DFT results

formula & symmetry & case & functional & remark & defect formation energy [eV] \\
\hline
ZrSeTe & P-6m2 & neutral Se vacancy, 24-atom cell, from the pure elements & SevenNet-0 (machine-learned potential) & doubtful: it includes the strain energy of another functional's geometry & 2.2 \\
Pb$_3$S$_2$Se & P$\bar{1}$, #2 & neutral sulfur vacancy defect (site 1 of 3), 36-atom host supercell, chemical potentials taken from the elemental phases & PBEsol & - & 2.3 \\
alpha-germanium nitride & - & neutral oxygen at an interstitial site, 28-atom host supercell, N-rich regime & PBEsol & - & 1.1 \\
TaMoSe4 & P-6m2 & neutral Ta vacancy, 24-atom cell, from the pure elements & PBE+D3(BJ) & - & 4.0 \\